## reaction AlH(acac)* → Al(acac)* + H* on Al-terminated NiAl(100), acac: acetylacetonate
RPBE//rev-vdW-DF2 results
activation barrier from the adsorbed reactant: 0.69 eV

## diffusion of the interstitial B along the (114)[1-10] symmetric tilt grain boundary in C11b WSi2
r2SCAN results
remark: not checked against measurements
segregation energy from the same defect in bulk WSi2 (negative if bound): -1.84 eV

## the reaction TaF5* → TaF4* + F* on Si-terminated TaSi2(10-12) precovered with 7.9 Cl per nm², 1.53 nm² cell
rev-vdW-DF2 results
remark: this method missed its lab check on clean surfaces' barriers; the surface itself rearranges; counts from the reactant's rearranged layer; the top may be too high, as its layer is in a higher form than the reactant's; may include a further rebuilding of the surface; it binds differently on the clean surface
energy of the transition state less that on the clean surface, both relative to the gas: 1.67 eV

## a-HfO2-coated a-In3GaZn2O8, O atom (bonded to 1 O at 1.47 Å and 2 Hf at 2.16 to 2.20 Å; bonded to the added O; 0.1 Å into the amorphous HfO2 from the interface) at interstitial O (charge 0; 0.4 Å into the amorphous In3GaZn2O8 from the interface) in a stack
r2SCAN ΔSCF on HSE06 geometries results
remark: atoms' shifts narrowly missed their lab check; one small model of the interface
core-level O 1s binding-energy shift (relative to the same atom without the defect): 2.28 eV

## amorphous In-Ga oxide (In:Ga = 1:2), Ga atom (bonded to 4 O; 2.62 Å from the defect) at an O vacancy holding two H (charge 0; as two H on metals; the missing O was bonded to 3 Ga; nearest metals Ga at 1.9 Å, Ga at 2.3 Å, Ga at 2.7 Å, Ga at 3.0 Å and Ga at 3.3 Å)
LAK on r2SCAN geometries results
remark: such values missed their lab check; a learned potential made the glass; includes a lasting rearrangement of the glass; the sign means little, as η is near 1
quadrupole coupling C_Q of ⁷¹Ga: -18.9 MHz

## CH3CHI(ads) on F-precovered Mo(110) with an F areal density of 10.7 × 10^14 cm⁻², 1.12 nm² cell
optB88-vdW//rev-vdW-DF2 results
remark: the same calculation in rev-vdW-DF2 missed its lab check on clean surfaces; the layer rearranges into a higher form than its reference, and a lower one may exist; an adsorbed state may be short-lived; the layer has a lower arrangement that the search missed
formation energy (against CH4(g), HI(g) and H2(g)): 0.88 eV

## Hf on W's site beside O on Se's site in free-standing monolayer 2H-WSe2
HSE06 results
remark: a lower bound, as the guest's own compounds aren't counted; not checked against measurements
formation energy when neutral (W-rich, with Hf from hcp Hf and O from O2 gas): -3.65 eV
formation energy when neutral (Se-rich, with Hf from hcp Hf and O from O2 gas): -4.62 eV

## amorphous oxide with a metal composition of In:Ga:Zn = 3:1:1, H atom (neighbours Zn at 1.70 Å (which has 3 O), Zn at 1.81 Å (3 O), In at 2.17 Å (5 O); nearest O at 2.57 and 2.86 Å) at an O vacancy holding one H (charge -1; as H on metal; the missing O was bonded to 2 In and 2 Zn; nearest metals Zn at 1.8 Å, Zn at 1.9 Å, In at 2.1 Å, In at 2.6 Å and Zn at 3.7 Å)
r2SCAN results
remark: such values missed their lab check, which had only other elements; a learned potential made the glass; it may ionize in a larger cell; metals trap two of the electrons, and in HSE06 such forms are almost never as stable as charge +1
quadrupole coupling C_Q of ²H: 0.046 MHz
field-gradient asymmetry η: 0.85

## zinc blende ZnSe, N atom occupying a Se lattice site paired with a Li atom occupying a Zn lattice site, charge -1, C3v symmetry, atom: the defect's Li, with 1 N and 3 Se as neighbours
r2SCAN results
remark: the cell may be too small
single-atom (Einstein) wavenumber (stiffest axis, with all other atoms held): 320 cm-1
single-atom (Einstein) wavenumber (middle axis, with all other atoms held): 317 cm-1
single-atom (Einstein) wavenumber (softest axis, with all other atoms held): 196 cm-1

## HfS2/CuInP2Se6 heterostructure (monolayer on polar monolayer), √3×√3 on 1×1 cells, rotated by 30°, the polar layer strained to fit, the polar layer's dipole towards HfS2, which lies on its side with the Cu
rev-vdW-DF2 results
remark: not checked against measurements; rough, as the gap is nearly or fully closed; sensitive to the choice of valence shells
interlayer binding energy: 19.60 meV/Å²
interlayer spacing between the facing atomic planes: 3.090 Å

## near-interface Mg_Hf in an a-HfO2/a-InGaZn4O7 stack, 0.7 Å into the amorphous HfO2 from interface 1, at a site bonded to 5 O
r2SCAN results
remark: one site in one model; a metastable level in HSE06; involves a charge at which the stack's own anions bond to each other; not converged with the cell's size; the same calculation in HSE06 missed its lab check
transition level above valence band of amorphous InGaZn4O7 (+2/+1): 0.61 eV

## zirconium(IV) carbide [Fm-3m], in shear on (111) along [11-2], other stresses relaxed
r2SCAN results
lowest phonon frequency (over a small supercell's wavevectors without the translations, negative if imaginary, at 14% shear strain): 2.63 THz

## gas-phase dissociative ionization e⁻ + GaMe2(NC4H8) → GaMe2⁺ + NC4H8 + 2 e⁻, ligand: pyrrolidino
CCSD(T)//ωB97X-D3(BJ) results
remark: not checked against measurements
thermochemical threshold energy at 0 K: 9.49 eV

## aqueous Si(OSiH3)3-OH + NH2O⁻ reaction (Si–O cleavage, SiO2 cluster model), 3 further explicit waters, etchant at 1 mol/L, associative path
PBE0-D3(BJ)/SMD//B3LYP-D4 results
remark: this method missed its lab check
Gibbs energy barrier at 25 °C (largest rise from the reactants or any minimum reached first): 98.7 kJ/mol
log10 of the Eyring rate per bond in s⁻¹ (25 °C, 1 mol/L of etchant): -4.5

## gaseous W((CH3)3CNH)((CH3)3CN)(N(CH3)2)2(CH3O)
ωB97X-D3(BJ) results
dipole moment: 2.05 D

## silicon-doped wurtzite Al0.75Sc0.25N (6.25% of the cation sites) with 2.08% compensating cation vacancies, (0001) film at +3% biaxial strain, one quasi-random Al32Sc12Si3N48 cell, uniform polarization reversal through the layered hexagonal structure
HSE06 on r2SCAN+rVV10 geometries results
remark: not checked against measurements
switching barrier: 121.7 meV per formula unit

## SiHCl3 adsorbed on Si-terminated Mo3Si(110) precovered with 8.9 Cl per nm², 1.35 nm² cell
r2SCAN+rVV10//rev-vdW-DF2 results
remark: the same calculation in rev-vdW-DF2 missed its lab check on clean surfaces
adsorption energy (negative if bound): -0.41 eV

## zircon-type hafnium(IV) silicate, Zn atom occupying a Hf lattice site, charge -1, spin 1/2, about Cs symmetry, nucleus: Zn with 6 O at 2.06 to 2.26 Å, part of the defect, 2.7 Å from the atom with the most spin
PBEsol on HSE06 geometries results
remark: this charge is never the stable one
quadrupole coupling eQVzz/h of ⁶⁷Zn: 15.0 MHz
net spin on the atom (in its Voronoi cell): 0.007 electrons

## amorphous oxide with a metal composition of In:Ga:Zn = 2:1:3, O atom (neighbours Ga at 1.82 Å (which has 4 O), Zn at 1.95 Å (5 O), Zn at 2.06 Å (4 O), In at 2.14 Å (6 O)), defect-free, quenched sample 5
r2SCAN results
remark: not checked against measurements; a learned potential made the glass
initial-state O 1s binding-energy shift (relative to its element's mean in the defect-free film): 0.11 eV

## gas-phase silylation Rh(acac)(COD) + SiHCl3 → Rh(SiCl3)(COD) + Hacac, Hacac: acetylacetone (enol), acac: acetylacetonate, cod: 1,5-cyclooctadiene
PBE0-D3(BJ)//ωB97X-D3(BJ) results
remark: not checked against measurements
transition-state enthalpy at 298 K (relative to the separated reactants, singlet path, step 2 of 2): 56.7 kJ/mol

## aluminium nitride [P6_3mc], cleavage fracture on a (10-10) plane decorated with C_N substitutional defects, wurtzite structure, 1.62 C per nm² or 1 per 4 primitive cells of the plane, neutral cell, cut between atomic planes 1.79 Å apart, with Al and N outermost on both sides
r2SCAN+rVV10 on r2SCAN geometries results
remark: not checked against measurements
change in the rigid work of separation per C atom (from the pure crystal's): -0.77 eV
peak traction (in rigid separation, estimated at r2SCAN's peak opening): 44.7 GPa
relative change in the peak traction (from the pure crystal's, estimated at r2SCAN's peak opening): -1.4 %

## amorphous LaAlO3, reaction Al-O + CH3OH → Al-OCH3 + H-O of one molecule with one Al-O bond, at one 1.72 Å bond picked for a low transition state, with the attacked Al bonded to 4 O, and the leaving O to 1 Al and 2 La at angles of 103° and 143° to the bond
transition-state theory on r2SCAN+rVV10 results
remark: not checked against measurements; a learned potential made the glass; other bonds change too; includes the molecule's move from another atom, where it may react more easily; rough, as the saddle's unstable mode wasn't resolved; the attacked bond doesn't fully break; a higher saddle may lie on the way; no tunnelling or back reaction
log10 of the prefactor in s⁻¹ (including the zero-point term, 25 °C): 13.7
log10 of the prefactor in s⁻¹ (including the zero-point term, 400 °C): 13.4
log10 of the prefactor in s⁻¹ (including the zero-point term, 900 °C): 13.3

## hydroxylated monoclinic ZrO2(001) with 7.5 bridging OH per nm², etch step *Zr + *OH + HI(g) → *Zr-I + H2O(g) (HI turning OH into H2O), 1.07 nm² cell
r2SCAN+rVV10 results
highest occupied level of the slab (after the step, with any gaseous product gone, relative to vacuum): -6.22 eV
lowest unoccupied level of the slab (after the step, with any gaseous product gone, relative to vacuum): -3.41 eV
change in the cell's outward dipole (after the step, with any gaseous product gone, from the surface before the step): -0.42 e Å

## α-quartz germanium(IV) oxide [P3_121], F atom occupying an O lattice site paired with a F atom occupying an O lattice site, charge +1, spin 1/2, about C1 symmetry
r2SCAN on HSE06 geometries results
remark: this charge is never the stable one
net spin on all the F atoms: 0.10 electrons
net spin on all the Ge atoms: 0.55 electrons
net spin on all the O atoms: 0.35 electrons